First-principles data

Q: What does PBEsol give for ZrTi5O8 (Cmmm)?
A: The heat of formation is -2.93 eV/atom.

Task: estimate the MEAM (force field) result for a (10-10) slab of MoPt5 (P-62m) (12.4 Å slab).
Answer: E_surf 2.31 J m-2